| crystal | space group | functional | average volume per atom [Å3/atom] |
|---|---|---|---|
| C1 Ca2 Ge2 Os2 | C2/m, #12 | PET-OMat-S (machine-learned potential) | 18.5 |
| La6AsPSe4 | C2/m | DFT-r2SCAN | 28.6 |